DFT results

When Pd on Ru's site in RuTi (Pm-3m) is calculated with r²SCAN (remark: not checked against measurements), the solution energy (against bulk Pd and bulk Ru) is 0.99 eV.
When Ta at the Hf position complexed with Zr at the Hf position (TaHf–ZrHf) in monoclinic HfO2 (P2_1/c) (charge +1) is calculated with r²SCAN (remark: such values missed their lab check), the initial-state O 1s binding-energy shift from the perfect crystal (one atom 2.9 Å from the defect's centre) is 0.42 eV, the initial-state O 1s binding-energy shift from the perfect crystal (one atom 3.0 Å from the defect's centre) is 0.20 eV, the initial-state O 1s binding-energy shift from the perfect crystal (one atom 3.1 Å from the defect's centre) is 0.79 eV, the initial-state O 1s binding-energy shift from the perfect crystal (mean over 2 atoms 3.8 Å from the defect's centre) is 0.51 eV, the initial-state O 1s binding-energy shift from the perfect crystal (one atom 3.9 Å from the defect's centre) is 0.24 eV and the initial-state O 1s binding-energy shift from the perfect crystal (one atom 4.0 Å from the defect's centre) is 0.17 eV.
When one impact of a neutral 25 eV Cl atom on Si(100)-(2×1), with one Br on each dimer atom (incident along the normal, aimed at a point 0.1 Å from the highest Si atom, on a line that passes 0.77 Å from Br 2.1 Å above the top and 0.10 Å from Si at the top, slab at 0 K) is calculated with r2SCAN+rVV10 on r2SCAN geometries (remark: not checked against measurements; one trajectory, not a mean), the lasting energy change (of the relaxed slab and whatever left it, at rest, over the untouched slab and the free projectile) is 3.69 eV.
We ran HSE on vanadium at the Sn position in rutile SnO2 (in its lowest form at each charge) (remark: the supercell may bias an open shell's anisotropy; not checked against measurements) and found that its transition level above the valence band top at a hydrostatic volume change of -1.5% (0/-1) is 2.883 eV, its transition level above the valence band top at a hydrostatic volume change of +1.5% (0/-1) is 2.699 eV, its transition level above the valence band top at -2% biaxial strain in the (001) plane (0/-1) is 2.952 eV, its transition level above the valence band top at +2% biaxial strain in the (001) plane (0/-1) is 2.657 eV, its transition level above the valence band top at -1% strain under uniaxial stress along [100] (0/-1) is 2.807 eV and its transition level above the valence band top at +1% strain under uniaxial stress along [100] (0/-1) is 2.776 eV.